Simulation summary

Within r2SCAN+rVV10, an unsupported (100) thin film of fluorite-structured CeO2 (Fm-3m) with 2 cation layers (uncovered surfaces) (remark: not checked against measurements; it may have no barrier to the lower form; only metastable) is found to have a ⟨d_bond⟩ in cation layer 1 from the higher-E_vac face of 2.243 angstrom and a ⟨d_bond⟩ in cation layer 2 from the higher-E_vac face of 2.231 angstrom.
a t-ZrO2 (101) slab in vacuum (P42/nmc, 5 cation layers) (indexing cell 3.6 Å × 3.6 Å × 5.2 Å, H2O uptake of 5 per 45 Å² per side) was studied in r2SCAN+rVV10 (remark: not checked against measurements; some molecules are loosely bound and turn easily; sensitive to the arrangement of H), where its ⟨d_bond⟩ in cation layer 1 from the higher-E_vac face equals 2.131 angstrom, its ⟨d_bond⟩ in cation layer 2 from the higher-E_vac face equals 2.153 angstrom, its ⟨d_bond⟩ in cation layer 3 from the higher-E_vac face equals 2.153 angstrom, its ⟨d_bond⟩ in cation layer 4 from the higher-E_vac face equals 2.152 angstrom and its ⟨d_bond⟩ in cation layer 5 from the higher-E_vac face equals 2.132 angstrom.
Within r2SCAN+rVV10, an unsupported (100) nanosheet comprising 8 cationic layers of orthorhombic Pca21-Hf0.5Zr0.5O2 (pristine surfaces, after in-plane lattice relaxation, polar axis [001], Hf and Zr occupying alternate planes, areas and face polarity assigned from the unrelaxed cut) (remark: not checked against measurements; the film left that phase as it relaxed, and what it became depends on the search) is found to have a mean metal–ligand bond distance ⟨d⟩ in metal layer 1 numbered from the positive polar face of 2.068 angstrom, a mean metal–ligand bond distance ⟨d⟩ in metal layer 2 numbered from the positive polar face of 2.119 angstrom, a mean metal–ligand bond distance ⟨d⟩ in metal layer 3 numbered from the positive polar face of 2.134 angstrom, a mean metal–ligand bond distance ⟨d⟩ in metal layer 4 numbered from the positive polar face of 2.133 angstrom, a mean metal–ligand bond distance ⟨d⟩ in metal layer 5 numbered from the positive polar face of 2.133 angstrom and a mean metal–ligand bond distance ⟨d⟩ in metal layer 6 numbered from the positive polar face of 2.134 angstrom.
Within r2SCAN+rVV10, a free-standing (0001) film of 6 cation layers cut from layered hexagonal (P63/mmc) AlN (indices based on a 3.3 × 3.3 × 4.1 Å unit cell, bare surfaces) (remark: not checked against measurements) is found to have an average bond distance in metal layer 1 counting inward from the surface (mean of top and bottom) of 1.922 angstrom, an average bond distance in metal layer 2 counting inward from the surface (mean of top and bottom) of 1.946 angstrom and an average bond distance in metal layer 3 counting inward from the surface (mean of top and bottom) of 1.943 angstrom.
Within r2SCAN+rVV10, a free-standing slab model of the anatase (I41/amd) TiO2 (001) surface containing 6 cation layers ((2×2) surface cell of 57 Å², 3 HCl adsorbed per side) (remark: not checked against measurements; sensitive to the arrangement of H) is found to have a ⟨d_bond⟩ in cation layer 1 from the higher-E_vac face of 1.974 angstrom, a ⟨d_bond⟩ in cation layer 2 from the higher-E_vac face of 1.943 angstrom, a ⟨d_bond⟩ in cation layer 3 from the higher-E_vac face of 1.945 angstrom, a ⟨d_bond⟩ in cation layer 4 from the higher-E_vac face of 1.945 angstrom, a ⟨d_bond⟩ in cation layer 5 from the higher-E_vac face of 1.945 angstrom and a ⟨d_bond⟩ in cation layer 6 from the higher-E_vac face of 1.968 angstrom.
a free-standing (100) nanosheet of β-Ga2O3 (C2/m) containing 6 layers of cations (orientation referred to a 12.2 Å × 3.0 Å × 5.8 Å cell, in-plane strain ε_xx = ε_yy = -2%, uncovered faces) was studied in r2SCAN+rVV10 (remark: not checked against measurements), where its average bond distance in metal layer 1 counting inward from the surface (mean of top and bottom) equals 1.907 angstrom, its average bond distance in metal layer 2 counting inward from the surface (mean of top and bottom) equals 1.917 angstrom and its average bond distance in metal layer 3 counting inward from the surface (mean of top and bottom) equals 1.921 angstrom.
Within r2SCAN+rVV10, a t-HfO2 (001) slab in vacuum (P42/nmc, 2 cation layers) (hkl for a 3.6 × 3.6 × 5.2 Å cell, adsorbate-free, in-plane cell optimized, symmetry enforced, areas quoted as cleaved) (remark: not checked against measurements; keeps its phase only while its symmetry is held) is found to have an average bond distance in metal layer 1 counting inward from the surface (mean of top and bottom) of 2.043 angstrom.
Within r2SCAN+rVV10, free-standing α-Al2O3 in the corundum structure (R-3c, (01-12) slab, thickness = 8 cation layers) (indexing cell 4.8 Å × 4.8 Å × 13.0 Å, H2O uptake of 3 per 24 Å² per side) (remark: not checked against measurements) is found to have an average bond distance in metal layer 1 counting inward from the surface (mean of top and bottom) of 1.894 angstrom, an average bond distance in metal layer 2 counting inward from the surface (mean of top and bottom) of 1.899 angstrom, an average bond distance in metal layer 3 counting inward from the surface (mean of top and bottom) of 1.897 angstrom and an average bond distance in metal layer 4 counting inward from the surface (mean of top and bottom) of 1.899 angstrom.